Computed values

Formula; Method; Valence offset (film less substrate) [eV]; Conduction offset (film less substrate) [eV]
orthorhombic Rb2S5(001) covered by cubic InSb(110); r2SCAN+rVV10 with HSE06 band edges; 1.39; -1.28
wurtz-stannite Cu2ZnSiS4(010) covered by orthorhombic Ba3P4(010); r2SCAN+rVV10 with HSE06 band edges; 1.40; -0.231
F-43m BeTe(110) on Pnma LaScO3(100); r2SCAN+rVV10 with HSE06 band edges; 3.09; -0.365
cubic InSb(110) covered by tetragonal InGaAs2(112) [zincblende (110)]; r2SCAN+rVV10 with HSE06 band edges; -0.101; 0.369